With r2SCAN, we obtain for vacancy-mediated As diffusion on the P sublattice in zincblende GaP [F-43m, cubic] (path: the lowest for long-range travel, charge -1) (remark: a rival form or path lies close; not checked against measurements) a pressure derivative of the migration barrier, dE_m/dP of 7.9 Å³, a strain derivative of the migration barrier for biaxial strain in the (001) plane (tensile positive), minimum over orientations of -153 meV/%, a strain derivative of the migration barrier for biaxial strain in the (001) plane (tensile positive), maximum over orientations of 117 meV/%, a minimum strain derivative of the migration barrier over orientations, uniaxial stress along [110] (tensile strain positive) of -119 meV/% and a (∂E_m/∂ε)_max over orientations, uniaxial stress along [110], tension positive of 113 meV/%.